r2SCAN+rVV10 gives antipolar orthorhombic (Pbca) HfO2 with Be on 3.12% of the cation sites and compensating vacancies on 1.56% of the O sites (clamped to the polar phase's (111) plane at +2% biaxial strain, in its own lowest orientation, one quasi-random Hf31BeO63 cell) an effective CN of Be of 3.0, an average bond distance of Be to its bonded neighbors of 1.576 Å, an effective CN of Hf of 6.7, an average bond distance of Hf to its bonded neighbors of 2.143 Å, an effective CN of O of 3.3 and an average bond distance of O to its bonded neighbors of 2.118 Å.